fluorinated α-Al2O3(0001), with 10.2 F per nm², top Al atom (originally bonded to 3 F and 3 O) carrying 3 Br (the surface has 3 F fewer), in a rebuilt form of the surface, 1.37 nm² cell / r²SCAN+rVV10 (remark: a state may be metastable; the surface has many rebuilt forms, and lower ones may exist) / displacement of the Al atom away from the surface: 0.11 Å